Simulation summary

Tl2Ag2NpS4 in C2/m by r2SCAN => thallium 6s occupation number per atom 1.9, DOS-weighted average of E − E_VBM over occupied Tl 6s states -4.66 eV, thallium 6p occupation number per atom 0.9, silver 4d occupation number per atom 9.7, DOS-weighted average of E − E_VBM over occupied Ag 4d states -3.85 eV, neptunium 6d occupation number per atom 2.3
C6H5Cl2NaO4S in P21/c by r2SCAN+rVV10 => hydrogen 1s occupation number per atom 0.6, DOS-weighted average of E − E_VBM over occupied H 1s states -5.93 eV, carbon 2p occupation number per atom 2.8, DOS-weighted average of E − E_VBM over occupied C 2p states -4.70 eV, oxygen 2p occupation number per atom 4.9, DOS-weighted average of E − E_VBM over occupied O 2p states -3.08 eV
La2ReOs2B5 in C2 by r2SCAN => osmium 5d occupation number per atom 6.8, E_F-referenced center of mass of the occupied Os 5d partial DOS -3.73 eV, boron 2p occupation number per atom 2.4, E_F-referenced center of mass of the occupied B 2p partial DOS -4.41 eV
La2Au9Zn3 in C222 by r2SCAN => lanthanum 5d occupation number per atom 2.4, E_F-referenced center of mass of the occupied La 5d partial DOS -3.26 eV, lanthanum 4f occupation number per atom 0.2, E_F-referenced center of mass of the occupied La 4f partial DOS -2.84 eV, gold 5d occupation number per atom 9.7, E_F-referenced center of mass of the occupied Au 5d partial DOS -4.75 eV
Ca6PtAu5 in Cmmm by r2SCAN => platinum 5d occupation number per atom 9.5, E_F-referenced center of mass of the occupied Pt 5d partial DOS -2.79 eV, gold 5d occupation number per atom 9.9, E_F-referenced center of mass of the occupied Au 5d partial DOS -4.80 eV
C4H12N2O13Si6 in C2/c by r2SCAN+rVV10 => nitrogen 2p occupation number per atom 3.7, DOS-weighted average of E − E_VBM over occupied N 2p states -6.22 eV, hydrogen 1s occupation number per atom 0.6, DOS-weighted average of E − E_VBM over occupied H 1s states -5.29 eV, silicon 3p occupation number per atom 0.9, DOS-weighted average of E − E_VBM over occupied Si 3p states -5.24 eV
Rb2KTlBr6 in P21/c by r2SCAN+rVV10 => thallium 6p occupation number per atom 1.4, bromine 4p occupation number per atom 5.5, DOS-weighted average of E − E_VBM over occupied Br 4p states -0.72 eV
MgRuGe in I4mm by r2SCAN => ruthenium 4d occupation number per atom 7.7, E_F-referenced center of mass of the occupied Ru 4d partial DOS -2.65 eV, germanium 4s occupation number per atom 1.5, E_F-referenced center of mass of the occupied Ge 4s partial DOS -9.31 eV, germanium 4p occupation number per atom 3.1, E_F-referenced center of mass of the occupied Ge 4p partial DOS -4.01 eV
Ta2Mo4Ga3C3 in C2/c by r2SCAN => gallium 4p occupation number per atom 2.2, E_F-referenced center of mass of the occupied Ga 4p partial DOS -3.60 eV, carbon 2p occupation number per atom 3.1, E_F-referenced center of mass of the occupied C 2p partial DOS -5.59 eV
Gd2V2O7 in P-1 by r2SCAN+U => oxygen 2p occupation number per atom 4.9, DOS-weighted average of E − E_VBM over occupied O 2p states -4.44 eV
LaCoIr in C2/m by r2SCAN => iridium 5d occupation number per atom 8.0, E_F-referenced center of mass of the occupied Ir 5d partial DOS -2.72 eV
Sc5Ni2Te in I4/mcm by r2SCAN => tellurium 5p occupation number per atom 4.6, E_F-referenced center of mass of the occupied Te 5p partial DOS -4.76 eV